DFT results

Crystal, System, Functional, Remark, Mean phonon relaxation rate due to defect scattering at 2 THz [ns⁻¹], Mean phonon relaxation rate due to defect scattering at 3 THz [ns⁻¹], Mean phonon relaxation rate due to defect scattering at 4 THz [ns⁻¹], Mean phonon relaxation rate due to defect scattering at 6 THz [ns⁻¹], Mean phonon relaxation rate due to defect scattering at 8 THz [ns⁻¹], Mean phonon relaxation rate due to defect scattering at 12 THz [ns⁻¹]
4H-SiC, "Er on C's site, 4H polytype, quasi-cubic (k) C site, charge +3, Er relaxed off the site, like an interstitial beside a vacancy, no free-carrier scattering, 1e20 defects/cm³", PBEsol (partly with r²SCAN force constants) + T-matrix and Boltzmann transport, "the same calculation in r2SCAN missed its lab check on dopants that give free carriers; the defect's scattering is probably a little low; from a small supercell, whose images affect the defect strongly; sensitive to a small gap between the defect's levels", 17, 230, 280, 130, 240, 240